{"formula": "MgZnSi", "sg": "F-43m", "xc": "DFT-PBEsol", "compression modulus [GPa]": 71}
{"formula": "NbW₂Ta₂", "sg": "I4mm", "xc": "optB88-vdW", "remark": "doubtful: it includes the strain energy of another functional's geometry", "enthalpy of formation [eV atom⁻¹]": -0.08}
{"formula": "Mg4InSn", "sg": "P4/mmm", "xc": "DFT-PBEsol", "volume per atom [Å³/atom]": 25.6}
{"formula": "Zr3V3C2N4", "sg": "P3m1", "xc": "MACE-MPA-0 (machine-learned potential)", "compression modulus [GPa]": 244}